{"formula": "NbW3Se6Te2", "sg": "P3m1", "xc": "HSE06+D3(BJ)", "remark": "doubtful: it includes the strain energy of another functional's geometry", "enthalpy of formation [eV per atom]": -0.55}
{"formula": "NbMo3S2Se6", "sg": "P-6m2", "xc": "HSE06+D3(BJ)", "remark": "doubtful: it includes the strain energy of another functional's geometry", "enthalpy of formation [eV per atom]": -0.84}
{"formula": "Ti3Fe2Ag", "sg": "#123", "xc": "OFR2", "enthalpy of formation [eV per atom]": -0.24}
{"formula": "Ge4SPoTe2", "sg": "#42", "xc": "PBEsol", "enthalpy of formation [eV per atom]": -0.07}
{"formula": "Mg4Rh8Al3Si", "sg": "#221", "xc": "r²SCAN", "enthalpy of formation [eV per atom]": -0.89}
{"formula": "Cr6WSi", "sg": "#200", "xc": "RPA@r2SCAN", "enthalpy of formation [eV per atom]": 0.02}
{"formula": "Ca2MnI6", "sg": "#148", "xc": "r2SCAN+rVV10", "enthalpy of formation [eV per atom]": -1.76}
{"formula": "Y2WMoSi2C", "sg": "#8", "xc": "r²SCAN", "enthalpy of formation [eV per atom]": -0.67}
{"formula": "InGaAl4N2P4", "sg": "#8", "xc": "LDA", "remark": "doubtful: it includes the strain energy of another functional's geometry", "enthalpy of formation [eV per atom]": -0.63}
{"formula": "In2Ga2STe3", "sg": "#156", "xc": "r²SCAN", "remark": "doubtful: it includes the strain energy of another functional's geometry", "enthalpy of formation [eV per atom]": -0.50}
{"formula": "LuFeSi", "sg": "#62", "xc": "HSE06", "remark": "doubtful: a missing or small moment may come from starting with too little spin, or none", "enthalpy of formation [eV per atom]": -0.15}
{"formula": "PtCo2NiGe4", "sg": "Pm", "xc": "LDA", "enthalpy of formation [eV per atom]": -0.40}